First-principles data

When a complex of a carbon atom occupying a silicon lattice site and a hydrogen interstitial defect in zinc-blende Si0.5Ge0.5 (an ordered alloy, charge 0, C3v symmetry, local vibrational mode: the highest of 4, mainly a stretch of C-H) is calculated with r²SCAN, the share of the mode's kinetic energy (on the defect's H) is 0.92, the share of the mode's kinetic energy (on the defect's C) is 0.08 and the angle of the motion from a ⟨111⟩ direction (for the defect's H) is 0 degrees.
When Ti on Hf's site next to interstitial H in HfO2 [Pca21] (charge +1, C1 symmetry, local vibrational mode: the highest of 3, mainly a stretch of O-H) is calculated with r²SCAN, the share of the mode's kinetic energy (on the defect's H) is 0.94 and the share of the mode's kinetic energy (on an O 0.98 Å from the defect's H) is 0.06.
We ran r²SCAN on a complex of a beryllium atom occupying a silicon lattice site and an oxygen interstitial defect in 4H-SiC (4H polytype, charge -1, Cs symmetry, local vibrational mode: the highest of 4, mainly a stretch of C-O) and found that its share of the mode's kinetic energy (on a C 1.36 Å from the defect's O) is 0.58, its share of the mode's kinetic energy (on the defect's O) is 0.40 and its angle of the motion from the c axis (for the defect's O) is 47 degrees.
When Y on La's site next to interstitial O in hexagonal La2O3 [P-3m1] (charge 0, at a 6-fold site of O, C1 symmetry, local vibrational mode: the only one, mainly a stretch of O-O) is calculated with r²SCAN, the share of the mode's kinetic energy (on the defect's O) is 0.50, the share of the mode's kinetic energy (on an O 1.46 Å from the defect's O) is 0.49 and the angle of the motion from the c axis (for the defect's O) is 55 degrees.
We ran r²SCAN on a complex of a sodium atom occupying a calcium lattice site and an oxygen atom occupying a fluorine lattice site in cubic CaF2 (charge +2, Cs symmetry, local vibrational mode: the 2nd highest of 2) (remark: the structure may be metastable in r2SCAN; the structure changed as it relaxed) and found that its share of the mode's kinetic energy (on the defect's O) is 0.56, its share of the mode's kinetic energy (on an F 1.76 Å from the defect's O, the higher in share of 2 such) is 0.08, its share of the mode's kinetic energy (on an F 1.76 Å from the defect's O, the lower in share of 2 such) is 0.08, its share of the mode's kinetic energy (on an F 1.41 Å from the defect's O) is 0.04 and its angle of the motion from a ⟨110⟩ direction (for the defect's O) is 0 degrees.
When a complex of a silicon atom occupying an arsenic lattice site and a tin atom occupying a gallium lattice site in GaAs (charge 0, C3v symmetry, local vibrational mode: the highest of 2, 2-fold degenerate) is calculated with r²SCAN, the share of the mode's kinetic energy (on the defect's Si) is 0.79, the share of the mode's kinetic energy (on a Ga 2.37 Å from the defect's Si, the highest in share of 3 such) is 0.07, the share of the mode's kinetic energy (on a Ga 2.37 Å from the defect's Si, the 2nd highest in share of 3 such) is 0.07 and the share of the mode's kinetic energy (on a Ga 2.37 Å from the defect's Si, the 3rd highest in share of 3 such) is 0.07.
When N on O's site next to Si on Y's site in cubic Y2O3 [Ia-3] (charge +1, C1 symmetry, local vibrational mode: the 2nd highest of 5) is calculated with r²SCAN, the share of the mode's kinetic energy (on an O 1.69 Å from the defect's Si, the highest in share of 3 such) is 0.41, the share of the mode's kinetic energy (on the defect's Si) is 0.33, the share of the mode's kinetic energy (on an O 1.69 Å from the defect's Si, the 2nd highest in share of 3 such) is 0.14, the share of the mode's kinetic energy (on an O 1.69 Å from the defect's Si, the 3rd highest in share of 3 such) is 0.05 and the angle of the motion from a ⟨110⟩ direction (for the defect's Si) is 16 degrees.
When B on Ga's site next to B on Ga's site in wurtzite GaN [P63mc] (charge +1, C1 symmetry, local vibrational mode: the 13th highest of 13 found about its light atoms, mostly of atoms other than the defect's B and B, in a phonon gap) is calculated with r²SCAN (remark: further local modes may be missing), the share of the mode's kinetic energy (on an N 1.60 Å from the defect's B) is 0.54, the share of the mode's kinetic energy (on the defect's B with the longer distance to its nearest N) is 0.09, the share of the mode's kinetic energy (on an N 1.65 Å from the defect's B) is 0.09 and the share of the mode's kinetic energy (on a nearby Ga) is 0.07.
We ran r²SCAN on a complex of a nitrogen atom occupying an oxygen lattice site and a nitrogen atom occupying an oxygen lattice site in α-quartz GeO2 (charge +1, C1 symmetry, local vibrational mode: the 3rd highest of 5, in a phonon gap) and found that its share of the mode's kinetic energy (on a nearby O, the highest in share of 3 such) is 0.33, its share of the mode's kinetic energy (on a nearby O, the 2nd highest in share of 3 such) is 0.16, its share of the mode's kinetic energy (on one of the defect's two N) is 0.15, its share of the mode's kinetic energy (on the other of the defect's two N) is 0.14, its share of the mode's kinetic energy (on a Ge 1.96 Å from the defect's N) is 0.05 and its share of the mode's kinetic energy (on a nearby O, the 3rd highest in share of 3 such) is 0.04.
We ran r²SCAN on a complex of substitutional bismuth and a fluorine interstitial defect in Ge (at the measured lattice, charge 0, C3v symmetry, local vibrational mode: the only one, mainly a stretch of Ge-F) (remark: the cell may be too small; may depend on the cell's size and k-points) and found that its share of the mode's kinetic energy (on the defect's F) is 0.85, its share of the mode's kinetic energy (on a Ge 1.95 Å from the defect's F) is 0.09 and its angle of the motion from a ⟨111⟩ direction (for the defect's F) is 0 degrees.
We ran r²SCAN on C on O's site next to Mg on Zr's site in monoclinic ZrO2 [P21/c] (charge 0, at a 3-fold site of O, C1 symmetry, local vibrational mode: the only one, mainly a stretch of O-C) and found that its share of the mode's kinetic energy (on the defect's C) is 0.60 and its share of the mode's kinetic energy (on an O 1.32 Å from the defect's C) is 0.39.
When a complex of a lanthanum atom occupying a zirconium lattice site and a hydrogen interstitial defect in ZrSiO4 [I41/amd, tetragonal] (charge 0, C1 symmetry, local vibrational mode: the 4th highest of 4, a bend or wag of H across its bond to O, in a phonon gap) is calculated with r²SCAN, the share of the mode's kinetic energy (on the defect's H) is 0.70, the share of the mode's kinetic energy (on an O 0.99 Å from the defect's H) is 0.11, the share of the mode's kinetic energy (on a nearby Si) is 0.04 and the angle of the motion from the c axis (for the defect's H) is 27 degrees.
When a complex of a germanium atom occupying an aluminum lattice site and a silicon atom occupying an aluminum lattice site in alpha-Al2O3 [R-3c, rhombohedral] (charge -2, C3 symmetry, local vibrational mode: the 2nd highest of 2) is calculated with r²SCAN (remark: may lie within the host's longitudinal optical band), the share of the mode's kinetic energy (on an O 1.63 Å from the defect's Si, the highest in share of 3 such) is 0.22, the share of the mode's kinetic energy (on an O 1.63 Å from the defect's Si, the 2nd highest in share of 3 such) is 0.21, the share of the mode's kinetic energy (on an O 1.63 Å from the defect's Si, the 3rd highest in share of 3 such) is 0.21 and the share of the mode's kinetic energy (on the defect's Si) is 0.11.
When a complex of substitutional magnesium and a hydrogen interstitial defect in diamond (C) (charge 0, Cs symmetry, local vibrational mode: the 2nd highest of 2, a bend or wag of H across its bond to C) is calculated with r²SCAN (remark: may depend on the cell's size and k-points), the share of the mode's kinetic energy (on the defect's H) is 0.47, the share of the mode's kinetic energy (on a C 1.04 Å from the defect's H) is 0.27, the share of the mode's kinetic energy (on a nearby C, the higher in share of 2 such) is 0.07, the share of the mode's kinetic energy (on a nearby C, the lower in share of 2 such) is 0.07 and the angle of the motion from a ⟨100⟩ direction (for the defect's H) is 21 degrees.
When a complex of a nitrogen atom occupying an oxygen lattice site and a scandium vacancy defect in cubic Sc2O3 [Ia-3, cubic] (charge +4, C1 symmetry, local vibrational mode: the highest of 5 found about its light atoms) is calculated with r²SCAN, the share of the mode's kinetic energy (on the defect's N) is 0.71, the share of the mode's kinetic energy (on an O 1.23 Å from the defect's N) is 0.20, the share of the mode's kinetic energy (on an O 1.25 Å from the defect's N) is 0.08 and the angle of the motion from a ⟨110⟩ direction (for the defect's N) is 20 degrees.
We ran r²SCAN on a complex of an oxygen atom occupying a phosphorus lattice site and a silicon atom occupying an indium lattice site in InP (charge +2, Cs symmetry, local vibrational mode: the highest of 7 found about its light atoms, mainly a stretch of Si-O) (remark: the defect has a further local mode, which wasn't calculated) and found that its share of the mode's kinetic energy (on the defect's O) is 0.63, its share of the mode's kinetic energy (on the defect's Si) is 0.37 and its angle of the motion from a ⟨111⟩ direction (for the defect's O) is 11 degrees.
We ran r²SCAN on N on O's site next to Na on Zn's site in wurtzite ZnO [P63mc] (charge +4, C1 symmetry, local vibrational mode: the 4th highest of 5 found about its light atoms, mostly of atoms other than the defect's N, in a phonon gap) (remark: further local modes may be missing) and found that its share of the mode's kinetic energy (on an O 1.27 Å from the defect's N) is 0.35, its share of the mode's kinetic energy (on a Na 2.67 Å from the defect's N) is 0.27, its share of the mode's kinetic energy (on the defect's N) is 0.09, its share of the mode's kinetic energy (on a nearby O) is 0.07 and its share of the mode's kinetic energy (on an O 1.25 Å from the defect's N) is 0.04.